Calculated properties

| crystal | case | method | remark | result |
|---|---|---|---|---|
| a-InGaZnO₄ (low density, 4.75 g/cc) | O atom (of those within 4 Å) whose 1s level changes most at an O vacancy holding one H (charge +1) | r²SCAN ΔSCF | not checked against measurements; a learned potential made the glass; without the cell's charged background, about 0.2 eV higher per unit of positive charge; some sites include a lasting rearrangement of the glass | ΔE_B(O 1s) relative to the O average in the defect-free film (mean of 23 sites) 0.28 eV; O 1s core-level shift (CLS) from the mean O 1s BE of the defect-free film, minimum across 23 sites -0.29 eV; O 1s chemical shift with respect to the average O 1s binding energy in the defect-free film, highest of 23 sites 0.83 eV; ΔBE(O 1s) vs. the defect-free film's O mean, avg. of the 3 sites bonded to 2 In + 1 Ga 0.33 eV; ΔE_B(O 1s) relative to the O average in the defect-free film (mean of the 3 sites coordinated to 2 In, 1 Ga and 1 Zn) 0.64 eV; ΔBE(O 1s) vs. the defect-free film's O mean, avg. of the 3 sites bonded to 2 In + 1 Zn 0.14 eV |
| silanol-terminated SiO₂ (α-cristobalite, (101) face) with 4.9 single ≡Si–OH sites per nm² | O atom (in C3H9O3Si; bonded to 2 O) of the adsorbed product of the step O-SiMe3* + O3 → O-SiMe2(OOOMe)* (earlier: SiMe3(NMe2) binds at O-H and loses NMe2 as HNMe2), θ = 0.61 nm⁻² | r²SCAN ΔSCF on r²SCAN+rVV10 geometries | not checked against measurements; the product may have lower forms; less sure, as electrons probably drifted into a level that the hole pulls down | core-level O 1s binding-energy shift (relative to O bonded to 2 O in gaseous O3) -6.30 eV; final-state (screening) part of the O 1s shift (relative to O bonded to 2 O in gaseous O3) -2.31 eV |